Calculations on aqueous [PtI(H2O)3]⁺ (square planar, singlet) with ωB97M-V/SMD//B3LYP-D4 with no outer waters yield a Pt charge in Knizia's intrinsic atomic orbital scheme of 0.75 e, an IAO charge q(I) of the ligand atom of -0.43 e, an average net charge per water ligand from IAO population analysis of 0.23 e and a most positive IAO partial charge among the hydrogen atoms of 0.458 e.